Simulation summary

triclinic C7H11NO5 (space group P-1) | HSE06+D3(BJ) (remark: doubtful: the cell may not be fully relaxed) | computed bandgap energy 3.9 eV
monoclinic BaTeF6 (space group C2) | PBEsol | theoretical density 4.688 g/cm^3 | unit-cell parameter a 7.090 angstrom | lattice constant b 6.471 angstrom | c-axis length 6.214 angstrom | β (conventional cell) 109.7 deg
triclinic C20H20F6O4PS12 (space group P-1), at 1.5 GPa | HSE06+D3(BJ) | computed bandgap energy 0.0 eV
orthorhombic SrMg2Cu (space group Cmcm) | PET-OMat-S (machine-learned potential) | mean atomic volume 25 Å3/atom
tetragonal Ta4Rh5P5 (space group I-4), at 4 GPa | HSE06 | mean atomic volume 17 Å3/atom
monoclinic Zn4TeSSe2 (space group Cm) | PBEsol | computed bandgap energy 0.9 eV
InAsS2 (space group R-3m) | PBEsol (remark: without LO-TO splitting) | highest-frequency Γ mode without LO–TO splitting 323 cm⁻¹
triclinic Ga2TeSe2 (space group P1) | HSE06 | computed minimum direct band gap 2.024 eV
monoclinic La2C2P4ClF (space group Pm) | PET-MAD-S 1.6 (machine-learned potential) (remark: doubtful: it relaxed to a cell whose proportions differ from the given one's by over 8%) | polycrystalline shear modulus in the Voigt-Reuss-Hill approximation 15.71 GPa | modulus of elasticity (Hill average) 42.07 GPa | ν (Hill average) 0.339 | longitudinal sound velocity vl (polycrystalline) 4.242 km/s | transverse wave speed cT in a polycrystalline solid 2.093 km/s | θD from elastic constants 248.8 K
monoclinic Fe3Pt (space group P2/m) | HSE06 | computed bandgap energy 0.0 eV
monoclinic C18H10Cl2Sb2 (space group P21/c) | LDA | effective mass of electrons 1.94 m_e
ordered As2S1.5Te1.5, sheet | LDA (remark: doubtful) | directionally averaged hole effective mass (harmonic mean) 0.273 m_e
SrGa4Ge3 (space group P4/mmm) | HSE06 | E_f -0.1 eV atom⁻¹
tetragonal Tl3SeO4F (space group I4/mcm) | SevenNet-0 (machine-learned potential) (remark: without LO-TO splitting) | highest-frequency Γ mode without LO–TO splitting 779 cm⁻¹
tetragonal Mn3Co3Ni (space group I4mm) | MACE-MPA-0 (machine-learned potential) (remark: not the ground state) | bulk modulus K 101 GPa
tetragonal CsRbAg2Br6 (space group P4/mmm), P4/mmm order with 67% unlike pairs | TM (remark: doubtful: it includes the strain energy of another functional's geometry) | relative energy vs. I-4m2 ordering -0.791 meV per atom